Crystal & Case & Theory & Shortest bond from adsorbate In to surface W [Å] \\
\hline
InMe3 adsorbed on bare WC(0001), ending in W & coverage 1.14 per nm², reacted: split into InCH3 (on W) and 2 × CH3 (on W), 2 In-C bonds opened & vdW-DF2 & 2.74 \\